{"compound": "dissociation of surface-bound cyclo[CH2CH2CH2CH2CH] into cyclo[CH2CH2CH2CHCH]* and H* on NiAl(100) terminated by Al", "method": "r²SCAN+rVV10//rev-vdW-DF2", "remark": "the same calculation in rev-vdW-DF2 missed its lab check", "activation barrier from the adsorbed reactant [eV]": 0.99}
{"compound": "hydroxylated wurtzite ZnO(0001), with 5.6 bridging OH per nm²", "system": "reaction O-Sn(iPr)(NMe2)2* + H2O → O-Sn(iPr)(NMe2)(OH)* + HNMe2 (co-reactant's ligand exchange; following O-H* + Sn(iPr)(NMe2)3 → O-Sn(iPr)(NMe2)2* + HNMe2; the grafted Sn is bonded to one O and one OH of the surface), 1.08 nm² cell", "method": "transition-state theory on RPBE//r²SCAN+rVV10", "remark": "r2SCAN+rVV10 missed its lab check on barriers; a higher saddle may lie on the way; a lower path may exist; the barrier may be largely the molecule's release from another site; the polar slab has an unscreened field", "log10 of the rate constant of crossing the barrier in s⁻¹ (from the adsorbed state, 400 °C)": 9.2}
{"compound": "amorphous In-Ga-Zn oxide (In:Ga:Zn = 4:2:3)", "system": "In atom (neighbours O at 2.08, 2.08, 2.10, 2.18 and 2.26 Å; nearest metal Ga at 3.13 Å; 5.1 Å from the defect) at an O vacancy holding one H (charge 0; as H on metal; the missing O was bonded to 3 In and 1 Zn; nearest metals In at 1.9 Å, In at 2.4 Å, Zn at 2.5 Å, In at 2.6 Å and Zn at 3.6 Å)", "method": "HSE06 on r²SCAN geometries", "remark": "a learned potential made the glass; it may ionize in a larger cell; this form is never the stable one in HSE06", "net s spin on the atom (in its PAW sphere) [electrons]": 0.005, "net p spin on the atom (in its PAW sphere) [electrons]": 0.002, "net d spin on the atom (in its PAW sphere) [electrons]": 0.000}
{"compound": "HfO2 (polar orthorhombic, No. 29) doped with Y and V on 3.12% and 3.12% of the cation sites respectively", "system": "stress-free, one quasi-random Hf30YVO64 cell, single domain, axis 1 the long one and 3 along the polarization as counted from fluorite", "method": "GGA-PBEsol", "remark": "not checked against measurements", "piezoelectric constant d33 [pm/V]": -1.9, "piezoelectric constant d31 [pm/V]": -6.4, "piezoelectric constant d32 [pm/V]": -2.2, "piezoelectric constant d15 [pm/V]": -4.5, "piezoelectric constant d24 [pm/V]": 8.1, "piezoelectric constant d33,f of a clamped film (along c) [pm/V]": -4.22}
{"compound": "clean hexagonal La2O3(0001)", "system": "N atom (bonded to 2 C and Hf) of intact adsorbed Hf(NMe2)4, coverage 0.83 per nm²", "method": "HSE06 ΔSCF on r²SCAN+rVV10 geometries", "remark": "its lab check passed, but had no case like this; a little less sure, as it converged slowly", "core-level N 1s binding energy (from the vacuum level of the adsorbate-free surface, calibrated to one measured line) [eV]": 401.82}
{"compound": "initially bare Si0.5Ge0.5(100), with buckled dimers (p(2×2)), after adsorbing 13.1 F per nm²", "system": "removal of one surface atom as SiF4(g), 1.23 nm² cell", "method": "r²SCAN+rVV10", "remark": "not checked against measurements; a rebuilt layer, which a real surface needn't reach; an upper bound; one random arrangement of the alloy", "removal energy (at the easiest site found, with any ligands taken from the surface) [eV]": 1.84}
{"compound": "reaction of [NiI(H2O)5]⁺ with I⁻ in water to give dissolved [NiI2(H2O)4] and H2O", "method": "ωB97M-V/C-PCM//B3LYP-D4 with no outer waters", "remark": "the same calculation in ωB97M-V/SMD missed its lab check", "log10 of the binding constant at 25 °C": 1.0}
{"compound": "bare Si(100)-p(2×2) surface with asymmetric dimers", "system": "one impact of a neutral 50 eV Ar atom, incident at 30° from the normal, on a line that passes 0.69 Å from Si at the top and 1.27 Å from Si 1.4 Å below the top, slab at 0 K, depths below the host's highest atom, negative above it", "method": "r²SCAN molecular dynamics", "remark": "one trajectory, not a mean", "kinetic energy of the slab (at 0.8 fs) [eV]": 0.00, "kinetic energy of the slab (at 5 fs) [eV]": 0.00, "kinetic energy of the slab (at 9.2 fs) [eV]": 0.01, "kinetic energy of the slab (at 13.5 fs) [eV]": 0.14, "kinetic energy of the slab (at 18.1 fs) [eV]": 3.82, "kinetic energy of the slab (at 19.1 fs) [eV]": 7.30}
{"compound": "one CH4 molecule on free-standing monolayer h-BN with a six-atom hole (one ring) whose 6 rim atoms each carry one H", "system": "at the transition state for passing through", "method": "r²SCAN+rVV10", "widening of the opening (mean in-plane move of the nearest H atoms away from the guest) [Å]": 0.06, "widening of the opening (mean in-plane move of the nearest B atoms away from the guest) [Å]": 0.14}
{"compound": "bare (1-102) surface of α-Al2O3", "system": "ordered monolayer of the phosphonic acid C8H19O3P (R-PO(OH)2 → RPO3H* + H*, R = octyl, H* on a surface anion)", "method": "rev-vdW-DF2", "remark": "this kind of calculation missed its lab check; at one density or more, protons moved, so the layer isn't quite the equation's product", "packing density with the lowest energy per molecule (out of 2.74 and 4.11) [molecules/nm²]": 4.11}
{"compound": "amorphous Ga-Zn oxide (Ga:Zn = 1:5)", "system": "O atom (bonded to 2 Ga and 2 Zn at 1.88 to 2.29 Å), defect-free, quenched sample 6", "method": "LAK on r²SCAN geometries", "remark": "such values missed their lab check; a learned potential made the glass", "quadrupole coupling C_Q of ¹⁷O [MHz]": 2.97}
{"compound": "hydroxylated monoclinic HfO2(-111), with 2.3 terminal OH and 2.3 bridging OH per nm²", "system": "reaction OH* + H2O2 → OOH* + H2O (surface group's replacement), 1.31 nm² cell", "method": "r²SCAN+rVV10", "remark": "not checked against measurements; includes a rearrangement of the surface; the reference surface relaxed to a lower form; the surface rearranged as it relaxed", "adsorption energy before reaction (negative if bound) [eV]": -1.60}
{"compound": "the reaction Ni(tmeda)Cl2(g) + 2 Zn(C2H5)2(g) → Ni(s) + 2 Zn(C2H5)Cl(g) + 3/2 C2H4(g) + 1/2 C2H6(g) + 2 C2H2(g) + 2 HCN(g) + 11/2 H2(g)", "system": "tmeda: tetramethylethylenediamine", "method": "r²SCAN+rVV10//rev-vdW-DF2", "remark": "this method missed its lab check, putting depositions too far uphill", "electronic reaction energy [eV]": 10.87, "reaction free energy with each gas at 1 bar (200 °C) [eV]": 1.83, "reaction free energy with each gas at 1 bar (300 °C) [eV]": 0.29, "reaction free energy with each gas at 1 bar (400 °C) [eV]": -1.25}
{"compound": "aqueous reaction [Ge(C3H2O4)(OH)3(H2O)]⁻ + C3H4O4 → [Ge(C3H2O4)2(OH)(H2O)]⁻ + 2 H2O", "system": "ligand, in any protonation state: malonate", "method": "ωB97M-V/SMD//B3LYP-D4 with no outer waters", "remark": "not checked against measurements, and ωB97M-V/SMD's mean absolute error on binding constants is 9.3 log units", "log10 of the equilibrium constant at 25 °C": 5.9, "standard Gibbs energy of reaction at 25 °C [kJ/mol]": -33.8}
{"compound": "amorphous In-Zn oxide (In:Zn = 2:1)", "system": "Zn atom (bonded to 3 O and 1 H; to 4 O without the defect; 1.82 Å from the defect) at interstitial H (charge -1; as H on metal; nearest metals In at 1.7 Å, Zn at 1.8 Å, In at 2.1 Å, In at 3.3 Å and In at 3.4 Å)", "method": "r²SCAN", "remark": "such values missed their lab check; a learned potential made the glass; usually not the lowest form at this charge", "quadrupole coupling C_Q of ⁶⁷Zn [MHz]": 51.7, "field-gradient asymmetry η": 0.31}
{"compound": "gas-phase Ir(hfac)(CO) + CH3OH oxidative addition yielding IrH(CH3O)(hfac)(CO)", "system": "hfac: hexafluoroacetylacetonate", "method": "ωB97M-V//ωB97X-D3(BJ)", "Eckart tunneling factor at the highest transition state (100 °C)": 1, "Eckart tunneling factor at the highest transition state (200 °C)": 1, "Eckart tunneling factor at the highest transition state (300 °C)": 1, "Eckart tunneling factor at the highest transition state (400 °C)": 1}
{"compound": "wurtzite gallium mononitride", "space_group": "P6_3mc, #186", "system": "As–As defect pair (AsN–AsN), charge +1, spin 1/2, about Cs symmetry, nucleus: N with 4 Ga at 1.92 to 1.96 Å, 3.32 Å from the atom with the most spin, mean of 2 alike", "method": "PBEsol on HSE06 geometries", "isotropic ¹⁴N hyperfine coupling a [MHz]": 9.30, "axial ¹⁴N hyperfine coupling b (A∥ = a + 2b) [MHz]": 2.96, "quadrupole coupling eQVzz/h of ¹⁴N [MHz]": 0.31, "net spin on the atom (in its Voronoi cell) [electrons]": 0.061}
{"compound": "I41/amd TiO2 (anatase) as a freestanding (101) slab 6 cation layers thick", "system": "2×1 cell, bare, doped with 1 Al for Ti and 1 F for O per 39 Å² cell, dopants in the outermost cation layer", "method": "r²SCAN+rVV10", "remark": "not checked against measurements; the k-mesh can miss a band edge", "ionisation energy (face near the dopants) [eV]": 7.78, "ionisation energy (far face) [eV]": 7.70, "electron affinity (face near the dopants) [eV]": 5.16, "electron affinity (far face) [eV]": 5.08, "calculated band gap (counting any surface states) [eV]": 2.63}
{"compound": "bare Cu(111)", "system": "one impact of a neutral 50 eV Ar atom, incident at 75° from the normal, on a line that passes 1.68 Å from Cu at the top and 0.98 Å from Cu at the top, slab at 0 K, depths below the host's highest atom, negative above it", "method": "r²SCAN molecular dynamics", "remark": "one trajectory, not a mean", "kinetic energy of the projectile (at 145.8 fs) [eV]": 47.75}
{"compound": "reaction ScCp2Cl* → ScCp2* + Cl* on Al/Sc-terminated Al3Sc(111) precovered with 10.3 H per nm²", "system": "2.03 nm² cell", "method": "harmonic transition-state theory on r²SCAN+rVV10//rev-vdW-DF2", "remark": "the same calculation in rev-vdW-DF2 missed its lab check on clean surfaces' barriers; any barrier to entering the layer is left out; may be too fast, as any rise to the separated fragments isn't counted", "log10 of the reaction probability per collision from the gas (300 °C, if the layer doesn't block it)": -2.0}
{"compound": "Si dangling bond back-bonded to three N atoms near the Si3N4/GaN(1-100) interface", "system": "4.5 Å into the amorphous Si3N4 from interface 1", "method": "HSE", "remark": "one site in one model; a metastable level; this method missed its lab check", "transition level above valence band of GaN (0/-1) [eV]": 3.21}
{"compound": "wurtzite aluminium nitride", "system": "vacancy–Sc defect pair (VAl–ScAl), net spin 2 μB at charge -1 and 1 μB at charge -2", "method": "HSE", "remark": "the carrier changes its orbital on the way; from an extrapolated curve; such barriers missed their lab check, and real ones can be far lower", "classical capture barrier from the configuration-coordinate curves (hole capture at charge -2) [eV]": 1.38}
{"compound": "dangling bond of N3≡Ga• type near the SiO2 interface with both polar faces of Al0.25Ga0.75N", "system": "0.6 Å into the Al0.25Ga0.75N from interface 1, the metal face, (0001), of Al0.25Ga0.75N against SiO2, total charge 0, reaction: among the atoms of Ga• + NH3, a step that breaks N-H and forms Ga-H", "method": "RPBE", "remark": "one path at one site in one model; a more direct path may be much lower; not checked against measurements", "energy of the transition state relative to the neutral dangling bond alone and NH3 in the gas [eV]": 1.24}
{"compound": "reaction 9 Cu(P(CH3)3)Cp(g) + 13 [Al(CH3)2Cl]2(g) → Cu9Al4(s) + 9 AlCp(g) + 13 Al(CH3)Cl2(g) + 9 P(CH3)3(g) + 39 CH3(g)", "method": "CCSD(T) with measured sublimation enthalpies and rev-vdW-DF2's formation energy of the solid", "reaction enthalpy at 298 K [eV]": 91.43}
{"compound": "a-SiO2 (4.1 F/nm²)", "system": "C atom (bonded to 3 H and N; one of 6 alike) of intact adsorbed HfCp(NMe2)3, coverage 0.69 per nm²", "method": "PBEsol ΔSCF on r²SCAN+rVV10 geometries", "remark": "not checked against measurements; one small patch, and a learned potential made the glass; the surface is metastable, as it has a lower form", "core-level C 1s binding-energy shift (relative to C bonded to 3 H and N in gaseous HfCp(NMe2)3) [eV]": 0.56}
{"compound": "aqueous-phase scission of the silicon–oxygen bond in Si(OH)3-OSi(OH)3 (a molecular model for SiO2) by HF", "system": "no further explicit waters, etchant at 1 mol/L, associative path", "method": "DLPNO-CCSD(T)/CBS//B3LYP-D4 plus ωB97M-V/SMD solvation", "remark": "this method missed its lab check", "Gibbs energy barrier at 25 °C (largest rise from the reactants or any minimum reached first) [kJ/mol]": 102.6, "log10 of the Eyring rate per bond in s⁻¹ (25 °C, 1 mol/L of etchant)": -5.2}
{"compound": "baddeleyite (zirconium oxide)", "system": "substitutional Cd on the Zr site (CdZr), charge -1, spin 1/2, about C1 symmetry, nucleus: O with 3 Zr at 2.14 to 2.24 Å and 1 Cd at 2.34 Å, 2.68 Å from the atom with the most spin", "method": "PBEsol on HSE06 geometries", "remark": "this charge is never the stable one", "isotropic ¹⁷O hyperfine coupling a [MHz]": -2.73, "axial ¹⁷O hyperfine coupling b (A∥ = a + 2b) [MHz]": -6.15, "quadrupole coupling eQVzz/h of ¹⁷O [MHz]": -1.06, "net spin on the atom (in its Voronoi cell) [electrons]": 0.038}
{"compound": "clean rutile TiO2(110)", "system": "ordered monolayer of the alcohol C4H10O (R-OH → RO* + H*, R = butyl, H* on a surface anion), 5.23 molecules per nm², 2 per cell", "method": "rev-vdW-DF2", "remark": "this kind of calculation missed its lab check; sensitive to the slab's thickness; not every molecule is bonded to the surface; protons moved, so the layer isn't quite the equation's product", "monolayer thickness (from the uncoated surface's top atom to the molecules', not counting H) [Å]": 6.1}
{"compound": "reaction H2* → 2 H* on Al-terminated RuAl(100) precovered with 3.7 N(CH3)2 per nm²", "system": "1.07 nm² cell", "method": "rev-vdW-DF2", "remark": "this method missed its lab check on clean surfaces' barriers; the layer rearranges into a lower form than its reference; the layer has a lower arrangement that the search missed; counts from the reactant's rearranged layer", "activation barrier from the adsorbed reactant [eV]": 0.92}
{"compound": "Si–N bond cleavage by H3PO4 together with H3O⁺ in the silicon nitride cluster model SiF3-N(SiH3)2 in aqueous solution", "system": "3 further explicit waters, etchant at 1 mol/L, its parts already together, associative path", "method": "PBE0-D3(BJ)/SMD//B3LYP-D4", "remark": "this method missed its lab check", "Gibbs energy of the product complex relative to the separated reactants (25 °C) [kJ/mol]": 3.7}
{"compound": "cubic Cd1 Mg3 Te4", "space_group": "P-43m, #215", "system": "interstitial Co atom (Co_i), an ordered alloy", "method": "r²SCAN+rVV10", "remark": "a lower state may be missing", "unpaired electrons (charge +2)": 3, "unpaired electrons (charge +1)": 2, "unpaired electrons (charge -1)": 2, "local moment on the Co atom (charge +2, in its PAW sphere) [μB]": 2.37, "local moment on the Co atom (charge +1, in its PAW sphere) [μB]": 1.87, "local moment on the Co atom (charge -1, in its PAW sphere) [μB]": 1.72}
{"compound": "Pd/Ru(0001) (single adatom, B step, triangular microfacet)", "method": "GGA-PBEsol", "remark": "the same calculation in r2SCAN+rVV10 missed its lab check on barriers", "hopping barrier on the upper terrace [eV]": 0.209, "hopping barrier along the step's foot [eV]": 0.536, "barrier for descending the step by a hop, from its upper edge [eV]": 0.586, "Ehrlich-Schwoebel barrier by a hop (descent saddle less terrace saddle) [eV]": 0.402, "barrier for descending the step by exchange, from its upper edge [eV]": 1.178, "Ehrlich-Schwoebel barrier by exchange (descent saddle less terrace saddle) [eV]": 0.993}